Calculated properties

HfZrSe4 [P2_1/m], 2D form, 1-layer-thick film | HSE03 | electron affinity (EA): 4.97 eV
Al3InSb4 [P-43m], neutral Al-on-In antisite, 32-atom cell | GGA-PBE | mean outward relaxation of the nearest neighbours around the defect: -0.125 Å | maximum displacement of a host atom from its unrelaxed position: 0.125 Å